DFT results

Task: estimate the PBEsol result for Nb$_{2}$Se$_{4}$Ta$_{3}$ (space group #8).
Answer: formation energy -0.63 eV/atom

Task: estimate the r2SCAN result for Fe$_{3}$Sn$_{4}$ (space group #12).
Answer: density of states within about 0.4 eV of the Fermi level 0.491 states/eV per atom and largest spin moment on one atom 2.502 μB